Calculated properties

Within DFT (PBE), the (100) surface plane of Ga₂AlAsSb₂ [Imm2] (slab thickness = 8.6 Å) is found to have a theoretical lowest direct bandgap of 0.493 eV.